First-principles data

* EuAg7TiV7O8F32 (P1): DFT (r2SCAN) formation energy per atom -2.64 eV/atom
* Y7Cu16Sc8GaTe32 (Cm): HSEsol formation energy per atom -0.97 eV/atom
* TaSi2P2SeS (Pnma): DFT (r2SCAN) density 4.49 g/cm3, energy relative to competing phases 70 meV per atom, cohesion energy 4.77 eV/atom
* Cs2Sr3Ti4O11F2 (Fmm2): r2SCAN+rVV10 volume per atom 13.6 Å³ per atom
* CsLa3Ir3Si10 (Cmcm): DFT (r2SCAN) surface energy γ of the lowest-energy face in its most stable termination 0.03 J/m^2, work function ϕ of the energetically favoured termination of the easiest-to-form crystal face 1.33 eV
* zinc-blende InAs (F-43m), start: HSE06: GW (G₀W₀@HSE06) calculated energy gap 0.64 eV; vs experiment: band gap = 0.35 eV (zincblende, 298 K, direct)
* Nd2Cu2O5 (Pbam): DFT (r2SCAN) volume per atom 11.9 Å³ per atom
* Sr11Pb4W3N12 (R3): r2SCAN+rVV10 density 6.34 g/cm3, energy relative to competing phases 163 meV per atom, cohesion energy 4.80 eV/atom
* TlRh2O4 (R-3m): DFT (r2SCAN) volume per atom 15.0 Å³ per atom
* RbLuO2 (R-3m): r2SCAN+U, at the ground state's structure estimated energy of the trivalent cerium 5d state below the bottom of the conduction band 0.44 eV
* NaV3N4 (P-3m1): DFT (r2SCAN) density 5.12 g/cm3, energy relative to competing phases 186 meV per atom, cohesion energy 5.23 eV/atom, DOS at EF 0.29 per eV per atom
* Sr2ZnGe2OSe6 (P-421m): hybrid DFT (HSE06) calculated energy gap 2.46 eV
* RbY2InSe4 (R-3m): r2SCAN+rVV10 volume per atom 29.1 Å³ per atom
* Li4CdGe2TeSe6 (Cc): DFT (r2SCAN) volume per atom 25.3 Å³ per atom
* GdHf16Ta(CN2)9N18 (P3m1): DFT (r2SCAN) (remark: the magnetic order is undecided) magnetic moment 0.11 μB per atom
* stannous phosphite (SnHPO3) (P-1): r2SCAN+rVV10 self-trapping energy of the hole polaron 0.22 eV, hole polaron level above the VBM 1.05 eV
* Sc3ZrCo2Ga2(111) slab (Pn-3m): DFT (r2SCAN) surface energy per unit area 1.84 J/m^2
* boron monoselenide (BSe) (R-3m): r2SCAN+rVV10 density 4.59 g/cm3, energy relative to competing phases 12 meV per atom, cohesion energy 4.73 eV/atom
* NiGa2 (I4/mmm): DFT (r2SCAN) volume per atom 14.5 Å³ per atom
* Mg24HgZn7O32 (P-42m): DFT (r2SCAN) electronic part of the relative permittivity at the r²SCAN level 3.52
* ScZrMnAl2Si (Cmc21): DFT (r2SCAN) formation energy per atom -0.56 eV/atom
* titanium trialuminide (TiAl3) (I4/mmm): DFT (r2SCAN) formation energy per atom -0.44 eV/atom; vs experiment: TiAl3 (γ, I4/mmm): formation enthalpy = -142.3 kJ/mol
* CuZr2N2S2(10-11) slab (R3m): DFT (r2SCAN) surface energy per unit area 0.90 J/m^2
* BaNb2O4 (Pbcn): DFT (r2SCAN) magnetic moment 0.00 μB per atom
* ZGP (ZnGeP2) (Pna21): DFT (r2SCAN) formation energy per atom -0.28 eV/atom; vs experiment: ZnGeP2 (I-42d): formation enthalpy = -96.7 kJ/mol
* Li2AgI3 (Cmc21): hybrid DFT (HSE06) calculated energy gap 4.18 eV
* LaYC2As (P4/mmm): DFT (r2SCAN) density 5.36 g/cm3, cohesion energy 6.15 eV/atom, DOS at EF 0.291 per eV per atom
* TiMo6S8 (P1): DFT (r2SCAN) volume per atom 17.9 Å³ per atom
* Zn3In2GaAs3Te3(132) slab (Pmm2): r2SCAN+rVV10 surface energy per unit area 0.58 J/m^2
* KGe2N3 (Cmc21): DFT (r2SCAN) volume per atom 13.1 Å³ per atom
* Ti2HgN (P-3m1): DFT (r2SCAN) volume per atom 14.4 Å³ per atom
* La11AgAl6B60 (Pmm2): DFT (r2SCAN) surface energy γ of the lowest-energy face in its most stable termination 1.64 J/m^2, aluminum share of the lowest-energy facet viewed down the surface normal 13 %